DFT results

Crystal, Symmetry, Functional, Formation enthalpy [eV/atom], observed
rhombohedral BiAs (bismuth arsenide), R3m, r2SCAN+rVV10, 0.0, -
tetragonal BaRhZn, P4/nmm, DFT (r2SCAN), -0.4, -
alpha-ZrPt, -, PBE0, -1.3, "formation enthalpy = -190 kJ/mol, or -0.99 eV/atom"
monoclinic C5N2S3Cl3, P21/c, r2SCAN+rVV10, 0.1, -
1T-titanium(IV) selenide, P-3m1, r2SCAN0, -1.4, -
monoclinic LaMnN2, C2, DFT (r2SCAN), -1.1, -
monoclinic Ca6N3Se, P21/m, DFT (r2SCAN), -1.1, -
Sr5BiAs2, I4/mcm, r2SCAN+rVV10, -1.3, -
tetragonal LaSbSe, P4/nmm, r2SCAN+rVV10, -1.8, -
Y4C2Sb, Cmcm, DFT (r2SCAN), -0.7, -
pyrochlore silver metaantimonate, -, revTPSS, -1.0, -
chalcopyrite cadmium tin diarsenide, -, MS2, -0.1, formation enthalpy = -60.7 kJ/mol